Simulation summary

r2SCAN run on amorphous In-Ga-Zn-O (In:Ga:Zn = 2:1:3), O atom (neighbours Ga at 1.80 Å (which has 4 O), In at 2.05 Å (5 O), Zn at 2.08 Å (5 O); 2.51 Å from the defect) at an O vacancy holding two H (charge 0; as two H on metals; the missing O was bonded to 1 Ga and 3 Zn; nearest metals Zn at 1.9 Å, Zn at 2.0 Å, Zn at 2.5 Å, Ga at 3.2 Å and Zn at 3.3 Å) (remark: not checked against measurements; a learned potential made the glass; with the core hole its sign may differ) finished: initial-state oxygen 1s core-electron binding energy minus its mean value in the film without defects = -0.63 eV, O 1s binding energy shift in the initial-state approximation, relative to the same atom without the defect = -0.58 eV
PBEsol on HSE06 geometries run on 4H-SiC slab with SiO2-covered polar surfaces, Si dangling bond (backed by three C) with Sb in place of the Si (charge 0; 0.3 Å into the 4H-SiC from the interface at the Si face (0001) of 4H-SiC; nearest its centre are Sb at 0.0 Å, C at 2.1 Å and C at 2.2 Å) in a stack (remark: atoms' shifts narrowly missed their lab check; one small model of the interface) finished: initial-state C 1s binding energy shift due to the defect, for a single atom 2.1 Å from the defect centre = 0.07 eV, mean defect-induced chemical shift of the carbon 1s binding energy (initial state, 2 atoms at 2.2 Å from the defect centre) = 0.08 eV, mean defect-induced chemical shift of the oxygen 1s binding energy (initial state, 3 atoms at 3.0 Å from the defect centre) = 0.10 eV, mean defect-induced chemical shift of the silicon 2p binding energy (initial state, 4 atoms at 3.1 Å from the defect centre) = -0.04 eV, initial-state O 1s binding energy shift due to the defect, for a single atom 3.3 Å from the defect centre = 0.04 eV, mean defect-induced chemical shift of the silicon 2p binding energy (initial state, 2 atoms at 3.3 Å from the defect centre) = -0.08 eV
optB88-vdW on rev-vdW-DF2 geometries run on 4H-SiC (0001) bearing a single OH on each uppermost Si atom, ordered monolayer of the aminosilane C8H21NSi (O-H* + R-SiMe2(NMe2) → O-SiMe2R* + HNMe2, R = butyl) (remark: not checked against measurements; on the hexagonally stacked one of this polytype's two terraces; a small difference, which magnifies errors) finished: reaction energy per additional molecule as coverage goes from 2.04 to 2.44 nm⁻² (negative if favourable) = 0.2 eV
rev-vdW-DF2 on r2SCAN+rVV10 geometries run on Pb adatom on a free-standing 1T-HfS2 monolayer with a nearest-neighbour S divacancy across the layer, one vacancy in the top and one in the bottom face (remark: not checked against measurements; assumes that the spin changes freely) finished: energy barrier for passing through the monolayer from the landing site = 1.31 eV
r2SCAN run on F-doped anatase TiO2 (I41/amd) with 1.56% of the O sites substituted (9.1×10²⁰ cm⁻³), periodic array of neutral dopants, at the undoped r2SCAN lattice, site symmetry mm2 (remark: not checked against measurements) finished: ⟨dNN⟩ around F = 2.104 Å, minimum nearest-neighbor bond length d_min of F = 2.053 Å, longest bond distance from F to its first coordination shell = 2.206 Å, displacement Δr of F relative to the host lattice site = 0.10 Å, mean undoped-host bond length at the substitution site = 1.951 Å
rev-vdW-DF2 run on reaction (Cp)* → cyclo[CCHCHCHCH]* + H* on Si-terminated hexagonal MoSi2(10-11) (remark: not checked against measurements) finished: reaction energy at infinite separation of the adsorbed species = -0.62 eV
r2SCAN run on Al-for-Si substitution at the (111) twin interface in MnP-type NiSi, one solute atom per 1.14 nm² (remark: not checked against measurements; the cut leaves faces that lie above the crystal's plain ones) finished: Rice-Wang change in cleavage work per impurity atom (negative when embrittling), impurity at its minimum-energy site on either cleaved surface = -0.30 eV, solute-induced change in work of separation, with the solute at its most stable site on either fracture surface = -0.04 J m-2, free-surface segregation energy ΔE_seg^FS in NiSi, relative to the solute on a substitutional bulk site, for the most stable site on either fracture surface (negative = segregation favored) = -0.22 eV
HSE06 run on baddeleyite (O2Zr), Tc(Zr) center, charge -1, spin 1, about C1 symmetry, nucleus: O with 2 Zr at 2.04 to 2.13 Å and 1 Tc at 2.10 Å, 2.1 Å from the atom with the most spin finished: Fermi contact hyperfine coupling a_iso of ¹⁷O = 2.23 MHz, anisotropic ¹⁷O hyperfine coupling constant b (A∥ = a + 2b) = -2.27 MHz, CQ(¹⁷O) = -2.92 MHz, EFG asymmetry (Vxx − Vyy)/Vzz = 0.29, atomic spin population (Voronoi partitioning) = 0.034 electrons, Ns↑ − Ns↓ in the atom's PAW sphere = -0.001 electrons
PBEsol ΔSCF on r2SCAN+rVV10 geometries run on bare Ru(0001) surface, Si atom (bonded to 2 H and 2 N) of intact adsorbed SiH2(NHtBu)2, coverage 0.63 per nm² (remark: its lab check passed, but had no case like this; at best metastable, as a reacted form is lower) finished: binding energy of the Si 2p3/2 photoemission line (zero at the Fermi level, calibrated using one measured line) = 100.75 eV
HSE06 on r2SCAN geometries run on amorphous In-Ga-O with In:Ga = 3:1, Ga atom (bonded to 4 O at 1.81 to 1.88 Å), defect-free, quenched sample 5 (remark: such values missed their lab check; a learned potential made the glass) finished: C_Q(⁷¹Ga) = 14.4 MHz
transition-state theory on HSE06-D3(BJ)//r2SCAN+rVV10 run on a-Ta2O5 surface with OH coverage of 4.7 nm⁻², etch step *Ta + *OH + HF(g) + HF(g) → *Ta-F + HF(g) + H2O(g) (HF turning OH into H2O, with a second HF as the proton's relay), at a site with one Ta that starts bonded to O at 1.88, O at 1.89, O at 1.90, O at 1.91 and O at 2.05 Å, 1.27 nm² cell (remark: not checked against measurements; a barrierless path may exist; a higher saddle may lie on the way; a lower path may exist; one patch of a glass that a learned potential made; the products lie above the transition state; the surface is metastable, as it has a lower form) finished: decadic logarithm of the barrier-crossing rate constant in s⁻¹ from the adsorbed state at 25 °C = 2.8, decadic logarithm of the barrier-crossing rate constant in s⁻¹ from the adsorbed state at 250 °C = 7.2, decadic logarithm of the barrier-crossing rate constant in s⁻¹ from the adsorbed state at 600 °C = 9.6
r2SCAN run on N diffusion along the coincidence interface of Mo(110) with β-Si3N4(0001), matched at 15:2 surface cells, rotated by 19.5°, Si3N4 strained by 3.6% and 1.5% (remark: this method missed its lab check; an idealized interface) finished: activation energy Q for diffusion parallel to [-111], incl. any defect formation = 2.66 eV, activation energy Q for diffusion parallel to [1-12], incl. any defect formation = 2.33 eV, change in diffusion activation energy from bulk to boundary (direction of lowest activation energy) = 1.54 eV, activation energy in the easiest direction minus the bulk value, plus the segregation energy = -0.49 eV
rev-vdW-DF2 run on subsurface interstitial S under the W(110) surface, 1.8 S atoms/nm², most stable site 2.15 to 4.3 Å deep (remark: metastable, as a structure with a displaced host atom lies over 1 eV lower) finished: S vib. freq. (fixed host, min. of 3 modes) = 301 cm⁻¹, intermediate frequency among the three frozen-host vibrational modes of the sulfur atom = 385 cm⁻¹, wavenumber ν̃ of the highest of three localised sulfur vibrations in a static lattice = 680 cm⁻¹
r2SCAN on PBEsol geometries run on Ti30Si45C25 as a non-crystalline solid, melt-quenched (remark: some light atoms bonded to each other; not fully relaxed; a learned potential made the glass) finished: total DOS per atom at the Fermi energy = 0.40 states/(eV atom)
ωB97M-V/SMD//B3LYP-D4 with no outer waters run on aqueous [Al(C6H4O2)3]³⁻, octahedral, singlet, ligand bound by 6 phenolic O; ligand, in any protonation state: catecholate finished: highest occupied molecular orbital (HOMO) energy = -6.917 eV, LUMO level (possibly a diffuse orbital) = 0.933 eV, continuum solvation energy = -1452.8 kJ mol⁻¹, dipole moment in the center-of-mass frame = 0.06 D
PBEsol at r2SCAN's lattice run on cubic Y2O3 (Ia-3), Ca on Y's site next to N on O's site, charge +3, C1 symmetry finished: average N–O bond length over 2 bonds to the defect N = 1.370 Å
HSE06 on r2SCAN+rVV10 geometries run on polar Pca2₁ phase of HfO2 with 6.25 cat.% In and compensating vacancies on 1.56% of O sites, (001) film at -2% biaxial strain, one quasi-random Hf30In2O63 cell, uniform polarization reversal through the tetragonal structure finished: theoretical bandgap energy (at the transition state) = 5.2 eV
PBEsol run on layered hexagonal Zn0.67Mg0.33O (flatness imposed) with an S content of 4.17% on the anion sublattice, stress-free, one quasi-random Zn32Mg16O46S2 cell (remark: not checked against measurements) finished: total energy relative to the wurtzite structure = 77.6 meV per formula unit
HSE06 run on interstitial O atom in the vicinity of the a-Al2O3/a-In3GaZn2O8 interface, 2.6 Å into the amorphous In3GaZn2O8 from interface 2, bonded to 1 O + 1 Zn at charge +1, bonded to 1 Ga + 1 In + 1 Zn at charge -2 (remark: one site in one model; shallow levels aren't counted; its depth differs with its charge) finished: stable charge state at the a-In3GaZn2O8 VBM = 1 e, equilibrium defect charge in the n-type limit, EF = EC of amorphous In3GaZn2O8 = -2 e
one-shot HSE06 on r2SCAN+rVV10 orbitals and geometries run on freestanding (001)-oriented Hf0.5Zr0.5O2 thin film 6 cation layers thick, cut from the ferroelectric orthorhombic Pca2_1 phase, polar axis c, Hf and Zr in alternate planes, 1×2 cell, with 2 × (OH⁻ added on the positive face and H⁺ added on the negative face), doped with 2 In for Hf and 1 O vacancy per 53 Å² cell, dopants in the outermost cation layer at the polarization's positive face (remark: not checked against measurements; includes a lasting rearrangement of the host; sensitive to the arrangement of H; the k-mesh can miss a band edge) finished: ionisation energy of the positively polarised face = 8.17 eV, ionization potential of the negatively polarized surface = 6.52 eV, P+ surface electron affinity = 3.67 eV, depth of the conduction band minimum below the vacuum level of the negative polar face = 2.02 eV, theoretical bandgap energy (counting any surface states) = 4.5 eV
r2SCAN on r2SCAN+rVV10 geometries run on sp²-bonded amorphous BN, reaction B-N + H2S → B-SH + H-N of one molecule with one B-N bond, at one 1.51 Å bond picked as typical, with the attacked B bonded to 3 N, and the leaving N to 3 B at angles of 102° and 125° to the bond (remark: barely checked against measurements; the glass is a bond-switching model; probably about 0.2 eV too low, to judge by coupled cluster on molecules; the highest of 3 saddles; a higher saddle may lie on the way) finished: ΔE‡ (relative to the separated gas molecule and glass) = 3.31 eV, ΔE‡ relative to the molecule's lowest minimum beside the bond = 3.03 eV
DD-r2SCAN run on wurtzite AlN (P63mc), Ca(Al)-H(i) complex, in its lowest form at each charge (remark: not checked against measurements) finished: lowest principal value of the defect elastic dipole, q = +1, Fermi energy at the valence-band maximum (expansion positive) = 16.8 eV, intermediate principal double-force moment of the defect (elastic dipole, positive = expansive), charge +1, Fermi level at the top of the valence band = 17.2 eV, highest elastic dipole principal value for the defect with charge +1, Fermi level at the top of the valence band (expansion positive) = 22.6 eV
PBEsol run on Cl on O's site in a stack of amorphous HfO2 between TiN(001) electrodes, 2.4 Å from the electrode's outer plane at interface 1, at a site bonded to 2 Hf + 1 Ti, 8.6×10¹³ per cm² (remark: one site in one model) finished: electrons donated by the defect to the electrode (Bader) = 0.42, Bader charge of the Cl atom = -0.69 e
HISS run on wurtzite GaN (P63mc), Ta(i) center, net spin 0 μB at charge +5 and 1 μB at charge +4 (remark: the same atoms are lower as another defect; an unsure charge correction; this method missed its lab check) finished: (5+/4+) thermodynamic transition level above the valence band edge = 0.97 eV, (5+/4+) thermodynamic transition level below the conduction band edge = 3.09 eV